DFT results

1. TiRhGe (P63/mmc): PET-OMAD-S (machine-learned potential) V/N 14.3 Å^3/atom
2. YSc2GaC (P4/mmm): GGA-PBEsol V/N 19.0 Å^3/atom
3. monoclinic ordered Hf0.5Zr0.5IrNi (Pm): r2SCAN+rVV10 V/N 15.6 Å^3/atom
4. triclinic Bi3Ca3As2PSeS2 (P1): GGA-PBEsol V/N 25.1 Å^3/atom
5. NbVMo3 (Cmcm): r2SCAN+rVV10 V/N 15.4 Å^3/atom
6. hexagonal zirconium(IV) sulfide (P63mc): rev-vdW-DF2 V/N 22.7 Å^3/atom
7. orthorhombic In2Al4PSb5 (Aem2): GGA-PBEsol V/N 29.3 Å^3/atom
8. tetragonal GaZn2Sc3 (P4/mmm): r2SCAN+SOC V/N 18.5 Å^3/atom
9. tetragonal ordered ScRu2Ga0.5Al0.25In0.25 (I4/mmm): r²SCAN V/N 15.3 Å^3/atom
10. orthorhombic Ba4SbAsH2 (Imma): GGA-PBEsol V/N 29.1 Å^3/atom
11. orthorhombic ordered Hg0.8Zn0.2Se0.8Te0.2 (Imm2): r²SCAN V/N 29.4 Å^3/atom
12. tetragonal AlSc4Mg3 (P4/mmm): r²SCAN V/N 22.2 Å^3/atom